DFT results

Q: What does r²SCAN+rVV10 give for a bilayer of MoSSe (Se-Mo-S from the bottom) on WSe2 with its upper layer shifted 5/6 of the cell's long diagonal from AbA AcA stacking (sites lettered from the bottom, anions in capitals, strained to a common lattice, AbA BaB is at 1/3) (remark: not checked against measurements)?
A: The stacking energy relative to AbA BaB is 49.63 meV per unit cell, the vdW gap d_vdW (atomic plane to atomic plane) is 3.644 angstrom and the change in electrostatic potential from the bottom vacuum to the top vacuum is -747.4 mV.